We ran DFT-r2SCAN on α-Y2Si2O7 and found that its highest polar LO phonon frequency is 1083 cm⁻¹.
We ran r2SCAN and r2SCAN+rVV10 on Cu1 In1 Se4 Sn1 (space group No. 82) and found that its highest polar LO phonon frequency is 238 cm⁻¹.
We ran r2SCAN and r2SCAN+rVV10 on antifluorite Rb2O (space group No. 225) and found that its highest polar LO phonon frequency is 314 cm⁻¹.
When Cl1 Dy1 O4 W1 (space group No. 12) is calculated with DFT-r2SCAN, the highest polar LO phonon frequency is 1008 cm⁻¹.
When NiGa2S4 (space group P-3m1) is calculated with r2SCAN+rVV10 and PBEsol+U, the highest polar LO phonon frequency is 431 cm⁻¹.
We ran DFT-r2SCAN on YBO2Se (space group Cmc21) and found that its highest polar LO phonon frequency is 1587 cm⁻¹.
We ran r2SCAN+U and HSE06 on Cr4 Ga2 O9 (space group No. 165) and found that its highest polar LO phonon frequency is 738 cm⁻¹.
When Ca1 Se4 Y2 (space group No. 74) is calculated with r2SCAN and r2SCAN+rVV10, the highest polar LO phonon frequency is 264 cm⁻¹.